Calculated properties

We ran ωB97M-V/SMD//B3LYP-D4 with no outer waters on [Cr(OH)(H2O)4]⁺ in aqueous solution (square pyramidal, quintet) and found that its Wiberg bond order from Cr to hydroxide is 0.50, its lowest Wiberg bond order from Cr to water is 0.10 and its highest Wiberg bond order from Cr to water is 0.25.

We ran ωB97M-V/SMD//B3LYP-D4 with no outer waters on [Cr(OH)(H2O)5]²⁺ in aqueous solution (octahedral, quartet) and found that its Wiberg bond order from Cr to hydroxide is 0.72, its lowest Wiberg bond order from Cr to water is 0.25 and its highest Wiberg bond order from Cr to water is 0.33.

We ran ωB97M-V/SMD//B3LYP-D4 with no outer waters on [Cr(OH)2(H2O)4]⁺ in aqueous solution (octahedral, quartet) and found that its Wiberg bond order from Cr to hydroxide is 0.64, its lowest Wiberg bond order from Cr to water is 0.23 and its highest Wiberg bond order from Cr to water is 0.30.